Calculated properties

With r²SCAN, we obtain for tetragonal barium magnesium silicide (BaMgSi3) (I-4m2, tetragonal) a density of states within about 0.2 eV of the Fermi level of 0.292 states/eV per atom, a Drude plasma energy (mean over directions) of 4.312 eV, a Drude plasma energy (in the basal plane) of 4.414 eV, a Drude plasma energy (along c) of 4.101 eV, a resistivity times mean free path, ρλ (mean over directions) of 20.94 10⁻¹⁶ Ω m² and a resistivity times mean free path, ρλ (in the basal plane) of 19.86 10⁻¹⁶ Ω m².
Calculations on Ti3VRu4 (Im-3m) with PBEsol yield a transverse speed of sound in a polycrystal of 3.551 km/s and an elastic Debye temperature of 491.7 K.
Calculations on orthorhombic intermetallic Ni4AgIn (Cmmm, orthorhombic) with HSE06 yield a calculated band gap of 0.00 eV.
With r²SCAN, we obtain for Ba3ZnN2O (P4/mmm) a calculated smallest direct gap of 0.673 eV.
Calculations on monoclinic As4 Ge2 K3 Rb1 (Cm, monoclinic) with MACE-MPA-0+D3(BJ) (machine-learned potential) yield a volume of 30.5 Å³/atom.
With TM, we obtain for cubic intermetallic NbNiCo4 (F-43m, cubic) (remark: doubtful) a volume of 11.7 Å³/atom.
With PET-OMat-S (machine-learned potential), we obtain for orthorhombic Hg4 S3 Se1 (Amm2, orthorhombic) a volume of 29.4 Å³/atom.
Calculations on trigonal hafnium tantalum platinum selenide (HfTaPtSe6) (P3m1, trigonal) with mBEEF yield a calculated band gap of 0.00 eV.
With HSE12, we obtain for orthorhombic Mg1 S1 Se1 Zn1 (Pmm2, orthorhombic) ((001) plane strained biaxially by +1%) a volume of 22.9 Å³/atom.
With mBEEF, we obtain for Cd4Al2AsPN8 (Pm) (remark: doubtful) a hole mass (harmonic mean over directions) of 1.482 m_e.
With r²SCAN, we obtain for rhombohedral rubidium barium silver bromide (RbBa2AgBr6) (R3, rhombohedral) a static permittivity of 6.8.
With MS-PBEl, we obtain for WCdInF6 (P312) (remark: doubtful: it relaxed to a cell whose proportions differ from the given one's by over 8%) a volume of 24.2 Å³/atom.
With PET-OMAD-S (machine-learned potential), we obtain for zircon-type LaVO4 a shear modulus (Hill average) of 30.05 GPa, a Young's modulus (Hill average) of 77.27 GPa, an elastic constant C11 of 104.0 GPa, an elastic constant C12 of 4.02 GPa, an elastic constant C13 of 44.27 GPa and an elastic constant C33 of 207.9 GPa.
With PBEsol+DMFT, we obtain for HfTiAg (P4/nmm) a largest lasting moment of a d shell in the paramagnet of 0.181 μB, a largest instantaneous moment of a d shell of 1.656 μB and a mass enhancement of the quasiparticles of 1.132.
Calculations on monoclinic Ge1 Hf1 N4 Sn2 (Cm, monoclinic) with r²SCAN yield a lowest optical phonon at the zone centre (negative if imaginary) of 86.47 cm⁻¹.
Calculations on cubic intermetallic TiMnCoSn (F-43m, cubic) with PBEsol yield a lowest optical phonon at the zone centre (negative if imaginary) of 226.3 cm⁻¹.
Calculations on monoclinic intermetallic Y2ScPt6Pd3 (C2/m, monoclinic) ((010) plane strained biaxially by -0.75%) with r²SCAN yield a volume of 16.6 Å³/atom.
Calculations on tetragonal Cu2 O2 Se2 Sr2 Zn1 (I4/mmm, tetragonal) with r²SCAN yield a volume of 16.8 Å³/atom.
Calculations on tetragonal intermetallic MgNbRh2 (P4/mmm, tetragonal) with r²SCAN yield a resistivity times mean free path, ρλ (mean over directions) of 8.707 10⁻¹⁶ Ω m², a resistivity times mean free path, ρλ (in the basal plane) of 10.05 10⁻¹⁶ Ω m², a resistivity times mean free path, ρλ (along c) of 6.868 10⁻¹⁶ Ω m², a Poisson's ratio (Hill average) of 0.363, a longitudinal speed of sound in a polycrystal of 4.756 km/s and a transverse speed of sound in a polycrystal of 2.207 km/s.
With SOGGA11, we obtain for triclinic S3 Se1 Te1 Zn5 (P1, triclinic) a mean electron mass of 0.14 m_e.
With r²SCAN, we obtain for monoclinic gold silver telluride (AuAgTe4) (P2/c, monoclinic) an energy of formation of -0.09 eV/atom.
With r²SCAN, we obtain for Ca3CuAl3Sn2 (P-62m) a resistivity from phonons at 300 K (in the basal plane) of 35.99 μΩ cm, a resistivity from phonons at 300 K (along c) of 34.14 μΩ cm, an electron-phonon coupling constant λ of 0.297 and an electrons' mean free path at 300 K of 10.63 nm.
With r²SCAN, we obtain for monoclinic Cl2 Hg1 O2 Sn1 Sr1 (Cm, monoclinic) an energy of formation of -1.73 eV/atom.
Calculations on trigonal Pt3 S6 Se2 Sn1 (P3m1, trigonal) with optPBE-vdW yield an energy of formation of -0.44 eV/atom.